First-principles data

| Crystal | Symmetry | System | Theory | Remark | Result |
|---|---|---|---|---|---|
| PtSSe | C2/m | -2.4% (001) biaxial strain | PBE+D3(BJ) | - | energy difference ΔE with respect to the unstrained lattice 14.51 meV per atom; mean biaxial stress (tension positive) -5.601 GPa |
| Zn10SSe8Te | Cm | -2% (001) biaxial strain | PBE+D3(BJ) | - | energy difference ΔE with respect to the unstrained lattice 6.079 meV per atom; mean biaxial stress (tension positive) -2.147 GPa |
| Pt3Sc2Si2 | Pbam | +1.5% (010) biaxial strain | PET-OMAD-S (machine-learned potential) | - | energy difference ΔE with respect to the unstrained lattice 7.110 meV per atom; mean biaxial stress (tension positive) 4.654 GPa |
| TiSi2O6 | C222 | under uniaxial strain of +1% in the [100] direction | PET-OMat-S+D3(BJ) (machine-learned potential) | - | energy difference ΔE with respect to the unstrained lattice 0.518 meV per atom; tension-positive uniaxial stress 1.061 GPa |
| Al5Nb3 | Pmmm | -0.75% (001) biaxial strain | DFT (PBEsol) | doubtful | energy difference ΔE with respect to the unstrained lattice 1.354 meV per atom |
| Sn2S3Se | - | sheet, +3% uniaxial strain along a shortest lattice vector | MACE-MPA-0 (machine-learned potential) | - | energy difference ΔE with respect to the unstrained lattice 6.172 meV per atom; 2D uniaxial stress σ (positive in tension) 1.577 N/m |
| Ag | C2/m | +2.4% biaxial strain in the (001) plane, other dimensions held | EAM (force field) | - | energy difference ΔE with respect to the unstrained lattice 12.57 meV per atom; mean biaxial stress (tension positive) 4.636 GPa |
| Al2GaScN4 | P-42m | under +1.5% shear between [001] and [100] | DFT-LDA | - | energy difference ΔE with respect to the unstrained lattice 0.892 meV per atom; shearing stress (τ) 1.680 GPa |
| ZnMg6O7 | R-3m | under uniaxial strain of +2% in the [11-20] direction | rigid-ion Morse (force field) | - | energy difference ΔE with respect to the unstrained lattice 2.920 meV per atom; tension-positive uniaxial stress 4.876 GPa |
| SnGe | Pmna | +1% (001) biaxial strain | GFN1-xTB (tight binding) | - | energy difference ΔE with respect to the unstrained lattice 1.466 meV per atom; mean biaxial stress (tension positive) 0.712 GPa |
| Ga3InSb4 | Pmm2 | under +3.6% shear between [001] and [100] | PET-OMAD-S (machine-learned potential) | - | energy difference ΔE with respect to the unstrained lattice 3.878 meV per atom; shearing stress (τ) 1.141 GPa |
| AlGaInAs3 | P3m1 | under uniaxial strain of +0.75% in the [11-20] direction | PBE+D3(BJ) | - | energy difference ΔE with respect to the unstrained lattice 0.177 meV per atom; tension-positive uniaxial stress 0.675 GPa |
| HgCdPCl | Pmm2 | +2.4% (010) biaxial strain | DFT (PBE) | - | energy difference ΔE with respect to the unstrained lattice 4.609 meV per atom; mean biaxial stress (tension positive) 1.127 GPa |
| Ag5PS4Cl2 | Amm2 | +1% uniaxial strain along [001] | DFT (PBEsol) | - | energy difference ΔE with respect to the unstrained lattice 0.160 meV per atom; tension-positive uniaxial stress 0.262 GPa |
| Zn3Mg2O5 | R3m | +2.4% (0001) biaxial strain | PET-OMat-S (machine-learned potential) | - | energy difference ΔE with respect to the unstrained lattice 10.28 meV per atom; mean biaxial stress (tension positive) 5.461 GPa |
| Zn7MgO8 | P3m1 | -3% (0001) biaxial strain | rigid-ion Morse (force field) | - | energy difference ΔE with respect to the unstrained lattice 13.37 meV per atom; mean biaxial stress (tension positive) -6.394 GPa |
| GeSi7 | I-42m | -1.5% (001) biaxial strain | Tersoff (force field) | - | energy difference ΔE with respect to the unstrained lattice 4.129 meV per atom; mean biaxial stress (tension positive) -2.191 GPa |
| Nb2Ti3N5 | R-3m | (10-10)-plane biaxial strain: -3.6%, cell clamped out of plane | PET-MAD-S 1.6 (machine-learned potential) | - | energy difference ΔE with respect to the unstrained lattice 52.95 meV per atom; mean biaxial stress (tension positive) -25.81 GPa |
| CuInRb2Cl6 | Fm-3m | +1.2% (001) biaxial strain | PET-OMAD-S (machine-learned potential) | - | energy difference ΔE with respect to the unstrained lattice 0.739 meV per atom; mean biaxial stress (tension positive) 0.347 GPa |
| SnSi3O8 | P2/m | under uniaxial strain of +1.5% in the [001] direction | rigid-ion Morse (force field) | - | energy difference ΔE with respect to the unstrained lattice 2.086 meV per atom; tension-positive uniaxial stress 4.840 GPa |
| GeHf5N8 | I-4 | -1.5% (001) biaxial strain | PET-OMat-S (machine-learned potential) | - | energy difference ΔE with respect to the unstrained lattice 2.637 meV per atom; mean biaxial stress (tension positive) -1.530 GPa |
| α-LiAlO2 | R-3m | +1% biaxial strain in the (0001) plane, other dimensions held | rigid-ion Morse (force field) | - | energy difference ΔE with respect to the unstrained lattice 2.761 meV per atom; mean biaxial stress (tension positive) 5.438 GPa |
| Ca2In2O5 | Ima2 | -1% biaxial strain in the (001) plane | DFT (PBE) | - | energy difference ΔE with respect to the unstrained lattice 1.859 meV per atom; mean biaxial stress (tension positive) -2.098 GPa |
| Fe4CoNi3 | P4mm | -1.2% biaxial strain in the (100) plane | PET-OMat-S (machine-learned potential) | - | energy difference ΔE with respect to the unstrained lattice 3.600 meV per atom; mean biaxial stress (tension positive) -4.255 GPa |